{"compound": "W", "space_group": "Im-3m", "system": "free-standing 0.46 nm thick (111) film, 5 atomic layers, 300 K, current along [10-1]", "method": "PBEsol + non-self-consistent spin-orbit coupling on rescaled r2SCAN geometries", "remark": "not checked against measurements; very sensitive to the Fermi level", "ratio to the bulk's conductivity (at the same constant relaxation time)": 0.0634}
{"compound": "Cu", "space_group": "Fm-3m", "system": "free-standing 0.62 nm thick (111) film, 3 atomic layers, with 9 O atoms/nm² adsorbed in an ordered layer on the top face, 300 K, current along [1-21]", "method": "PBEsol on rescaled r2SCAN geometries", "remark": "not checked against measurements; functionals differ widely on its moments", "ratio to the bulk's conductivity (at the same constant relaxation time)": 0.371}
{"compound": "nickel disilicide (NiSi2)", "space_group": "Fm-3m, no. 225", "system": "suspended (111)-oriented film, 1.86 nm in thickness,, 18-atomic-layer slab, both surfaces Si-terminated, unrelaxed spacing of 0.78 Å to the subsurface Ni layer, T = 300 K, transport along [10-1]", "method": "PBEsol on rescaled r2SCAN geometries", "remark": "not checked against measurements", "ratio to the bulk's conductivity (at the same constant relaxation time)": 0.585}